Simulation summary

LiAlTe2 (I-42d) was studied in PBEsol, where its effective mass of electrons equals 0.38 mₑ.